Computed values

amorphous In2O3, O atom (of a hydroxyl; neighbours In at 2.17 Å (which has 6 O), In at 2.35 Å (6 O); H at 0.995 Å; 0.99 Å from the defect) at interstitial H (charge +1; as a hydroxyl; nearest metals In at 2.4 Å, In at 2.4 Å, In at 2.8 Å, In at 2.9 Å and In at 3.3 Å) | LAK with a full core hole on r2SCAN geometries (remark: such values missed their lab check; a learned potential made the glass) | oxygen K-edge absorption threshold shift ΔE relative to the same atom in the absence of the defect 1.71 eV | E_centroid(with defect) − E_centroid(without defect) for the same atom's O K-edge absorption 1.55 eV
a-Ga-Zn-O (cation ratio Ga:Zn = 1:5), O atom (bonded to 4 Zn at 1.92 to 2.11 Å), defect-free, quenched sample 1 | HSE06 on r2SCAN geometries (remark: such values missed their lab check; a learned potential made the glass) | NQCC C_Q for ¹⁷O 3.13 MHz
wurtzite AlN with B on 25% of the cation sites, with the dopants confined to every second basal plane, stress-free, Al36B12N48 cell, single domain | r²SCAN (remark: the same calculation in r2SCAN+rVV10 missed its lab check) | piezoelectric charge coefficient (d33) 4.4 pm/V | piezoelectric charge coefficient (d31) -1.7 pm/V | piezoelectric charge coefficient (d15) -1.2 pm/V | substrate-clamped piezoelectric response d33,f along c 3.45 pm/V
F at the Σ7 symmetric tilt grain boundary with [0001] tilt axis and (213̄0) boundary plane in hcp Ru, one solute atom per 0.61 nm² | r²SCAN (remark: not checked against measurements; the host has moments that may be an artifact) | segregation energy to the free surface, referenced to a substitutional solute in bulk Ru, most favourable site on either fracture surface (negative favours segregation) -5.80 eV
a-HfO₂ slab with 6.7 surface OH per nm², reaction O-H* + HfCp(NMe2)3 → O-Hf(C5H5)(NMe2)2* + HNMe2 (HfCp(NMe2)3 = (cyclopentadienyl)tris(dimethylamido)hafnium) at a full inhibitor layer of aniline (bound by aniline + OH* → C6H6N* + H2O; 4.2 per nm²), 1.19 nm² cell, gas at 10 Pa | transition-state theory on ωB97M-V//r2SCAN+rVV10 (remark: not checked against measurements; a spectator ligand has slipped on or left its metal; a surface atom is drawn up, over an unknown barrier; an unconfirmed saddle; one patch of a glass that a learned potential made; with estimated vibrations) | log10 of the net rate per site in s⁻¹ at 150 °C, for this reaction in the absence of competing ones -25.6 | log10 of the net rate per site in s⁻¹ at 250 °C, for this reaction in the absence of competing ones -22.1 | log10 of the net rate per site in s⁻¹ at 350 °C, for this reaction in the absence of competing ones -19.7
carbon (space group Fd3̄m, cubic), point defect Znᵢ, charge +2, no free-carrier scattering, 1e20 defects/cm³ | r2SCAN + T-matrix and Boltzmann transport (remark: this method missed its lab check on dopants that give free carriers; may not be converged in the phonon mesh) | κ_lat(200 K) 383 W m⁻¹ K⁻¹ | κ_lat(400 K) 295 W m⁻¹ K⁻¹ | κ_lat(600 K) 288 W m⁻¹ K⁻¹
a-In-Zn-O (cation ratio In:Zn = 1:3), Zn atom (bonded to 4 O; 2.53 Å from the defect) at interstitial H (charge -1; as a hydroxyl; nearest metals Zn at 2.3 Å, Zn at 2.5 Å, Zn at 2.6 Å, In at 2.7 Å and Zn at 3.0 Å) | HSE06 on r2SCAN geometries (remark: such values missed their lab check; a learned potential made the glass; it may ionize in a larger cell; metals trap two of the electrons, and in HSE06 such forms are almost never as stable as charge +1) | ⁶⁷Zn quadrupole coupling C_Q (eQV_zz/h) 21.1 MHz
gaseous SeCl3⁺, cation of: selenium trichloride | ωB97M-V//ωB97X-D3(BJ) | ground-state multiplicity 1
a-In-Zn-O (cation ratio In:Zn = 1:5), Zn atom (bonded to 4 O; 2.95 Å from the defect) at an O vacancy (charge 0; the missing O was bonded to 4 Zn; nearest metals Zn at 1.7 Å, Zn at 1.9 Å, Zn at 2.1 Å, Zn at 2.8 Å and Zn at 2.9 Å) | r²SCAN (remark: not checked against measurements; a learned potential made the glass; it may ionize in a larger cell; with the core hole its sign may differ) | ΔEB(Zn 1s, initial state) with respect to the pristine-film Zn average -0.38 eV | initial-state chemical shift of the Zn 1s XPS binding energy from the same atom's defect-free value -0.04 eV
a free-standing (001) film of 6 cation layers cut from monoclinic (P21/c) ZrO2, at -3% biaxial strain, bare | HSE06 on r2SCAN+rVV10 geometries (remark: not checked against measurements; the k-mesh can miss a band edge) | IP (average of both sides) 8.39 eV | mean electron affinity of the two faces 3.17 eV | theoretical band gap (counting any surface states) 5.21 eV
HF-induced splitting of Al(OH)₂(H₂O)-NHAl(OH)₂(H₂O) (AlN model cluster) at its Al–N bond with H₃O⁺ as co-reactant under aqueous conditions, 3 further explicit waters, etchant at 1 mol/L, its parts already together, a path on which the metal first binds the new group | PBE0-D3(BJ)/SMD//B3LYP-D4 (remark: this method missed its lab check; the change with temperature is unreliable; the metal has fewer neighbors than in many solids, so may react far more easily than its film; the metal may hold too few waters; ωB97M-V's barriers on metals are below measured ones; forms with a further bridge, which can be much lower, were left out) | common logarithm of the transition-state theory (TST) rate per bond per second with 1 molar pre-associated etchant at 80 °C 1.9
isolated AlN(112̄0) slab of 10 cation planes built from the P6_3mc wurtzite phase, with 1 HF taken up on each face per 27 Å² cell | r2SCAN+rVV10 (remark: not checked against measurements) | surface energy per unit area (mean of both faces, relative to the crystal and free HF at 0 K) 0.79 J/m2 | relative energy (bulk P63mc wurtzite plus free HF at 0 K set to zero) 132.0 meV per cation | mean HF uptake energy per molecule, relative to the adsorbate-free film (negative if downhill) -3.251 eV
gaseous SiH3Cl, name: chlorosilane | CCSD(T)//ωB97X-D3(BJ) (remark: not checked against measurements; the ion is at best metastable) | negative-ion vertical detachment energy 1.76 eV
ZB Al₀.₆₇Sc₀.₃₃N containing titanium dopants on 12.5% of cation sites and compensating cation vacancies at a site fraction of 4.17%, stress-free, one quasi-random Al24Sc16Ti6N48 cell | HSE06 on r2SCAN+rVV10 geometries (remark: this method missed its lab check) | theoretical band gap (counting any defect levels) 2.34 eV
SiCl₃_ads → SiCl₂_ads + Cl_ads step on the Ru/Si-terminated surface of CsCl-type RuSi(110) | harmonic transition-state theory on RPBE//rev-vdW-DF2 (remark: the saddle is mainly another motion than the bond's breaking) | base-10 logarithm of the forward reaction rate constant in s⁻¹ at 200 °C 4.7 | base-10 logarithm of the forward reaction rate constant in s⁻¹ at 300 °C 6.1 | base-10 logarithm of the forward reaction rate constant in s⁻¹ at 400 °C 7.2 | log10 of the reverse rate constant in s⁻¹ at 300 °C, per site at unit coverages 9.1
the reaction Rh(Me-amd)(CO)* → Rh(CO)* + Me-amd* on Rh(111), Me-amd: N,N'-dimethylacetamidinate | harmonic transition-state theory on RPBE//rev-vdW-DF2 | base-10 logarithm of the forward reaction rate constant in s⁻¹ at 200 °C 7.8 | base-10 logarithm of the forward reaction rate constant in s⁻¹ at 300 °C 8.8 | base-10 logarithm of the forward reaction rate constant in s⁻¹ at 400 °C 9.4 | log10 of the reverse rate constant in s⁻¹ at 300 °C, per site at unit coverages 10.5